Computed values

With HSE06 on r²SCAN geometries, we obtain for an O atom (bonded to 2 Ga and 1 Zn; 3.87 Å from the defect) at an O vacancy (charge 0; the missing O was bonded to 2 In and 1 Zn; nearest metals Zn at 1.7 Å, In at 1.8 Å, In at 2.3 Å, Ga at 3.2 Å and Ga at 3.2 Å) in amorphous phase of InGaZnO4 (270 K/ps quench) (remark: such values missed their lab check; a learned potential made the glass) a ¹⁷O quadrupole coupling C_Q (eQV_zz/h) of 5.89 MHz.